{"formula": "monoclinic Sr3Au4Si2", "sg": "C2/m", "xc": "r2SCAN", "4d-projected local density of states at the Fermi level per eV per strontium atom": 0.31, "5d-projected local density of states at the Fermi level per eV per gold atom": 0.12, "3p-projected local density of states at the Fermi level per eV per silicon atom": 0.90}